Computed values

Si: the Si(001) surface with 1 B, 1 P and 1 H added, and 1 Si removed, structure c95707 by PBEsol → energy from the start -0.14 eV